DFT results

| compound | space group | system | method | remark | hole effective mass mh* harmonically averaged over directions [m₀] |
|---|---|---|---|---|---|
| cubic xenon | Im-3m | - | rMS-RPBEl | doubtful | 2.342 |
| C6H5NS3 | P21/m | at 1 GPa | r²SCAN+D3(BJ) | doubtful | 3.271 |
| trigonal cesium rubidium tin fluoride (CsRbSnF6) | P312 | - | TASK | doubtful | 5.467 |
| TiRuAl2 | F-43m | +2.25% biaxial strain in the (111) plane | GLLB-SC | - | 0.644 |
| I2Br | C2 | +1% uniaxial strain along [100], other dimensions held | PBEsol+D3(BJ) | doubtful | 0.981 |
| monoclinic strontium tin nickel fluoride (SrSn2NiF8) | P2/m | - | HSE06 | doubtful | 1.225 |
| orthorhombic AtIBr2 | Cmc2_1 | - | r²SCAN+D3(BJ) | - | 1.658 |
| rhombohedral aluminium hydride | R-3c | at p = 10 GPa | vdW-DF-C09 | - | 0.743 |